First-principles data

crystal	space group	functional	result
BaYbCdSb<sub>2</sub>	Cmc2<sub>1</sub>	r2SCAN+rVV10	imaginary dielectric function ε<sub>2</sub> (interband only) at 3 eV 15; imaginary dielectric function ε<sub>2</sub> (interband only) at 5 eV 6.9
CsCuScF<sub>6</sub>	Imma	r2SCAN meta-GGA	net spin moment 0.00 μB per atom
TiPdPtIn	F-43m	r2SCAN meta-GGA	wavelength of the dip in R(λ) 440 nm; reflectance at the dip minimum 37 %
Zr<sub>3</sub>Mn<sub>3</sub>Ge<sub>2</sub>Si	P-62m	r2SCAN meta-GGA	average net Bader charge per Zr atom 1.42 e; average net Bader charge per Mn atom 0.13 e; average net Bader charge per Ge atom -1.66 e; average net Bader charge per Si atom -1.34 e
Ti2O	Pnnm	r2SCAN meta-GGA	volume 12.1 Å³ per atom
MnAu<sub>6</sub>Zn<sub>8</sub>	R-3	r2SCAN meta-GGA	rigidity modulus 22.1 GPa; Young's modulus 62.2 GPa; Poisson ratio (ν) 0.40; theoretical density 11.2 g/cm^3; bulk modulus B 108 GPa; universal anisotropy factor A<sub>U</sub> 1.3
Y<sub>3</sub>Re<sub>2</sub>O<sub>10</sub>	C2/m	r2SCAN meta-GGA	volume 12.0 Å³ per atom
ZrTi2In5	I4/mmm	r2SCAN meta-GGA	number of 5p electrons per indium atom in filled states 2.2; barycentre of the filled part of the In 5p band referenced to the Fermi energy -3.39 eV